{"compound": "rhombohedral B2NP", "space_group": "R3m, #160", "method": "DFT-PBE", "ΔHf [eV atom⁻¹]": -0.24}
{"compound": "(11-20) ferroelectric LiNbO3 surface", "space_group": "R3c, #161", "system": "7.7 Å film", "method": "hybrid DFT (HSE06)", "ionization potential (IP) [eV]": 8.23}